bixbyite In2O3, interstitial H atom, q = +1 / r2SCAN / net Bader charge of one oxygen atom located 1.0 Å from the centre of the defect: -1.35 e / net Bader charge of one oxygen atom located 1.8 Å from the centre of the defect: -1.31 e / net Bader charge of one indium atom located 2.3 Å from the centre of the defect: 1.92 e / mean QTAIM charge q(O) of 2 atoms 2.6 Å from the centre of the defect: -1.29 e / mean QTAIM charge q(In) of 2 atoms 2.6 Å from the centre of the defect: 1.93 e / net Bader charge of one oxygen atom located 2.9 Å from the centre of the defect: -1.28 e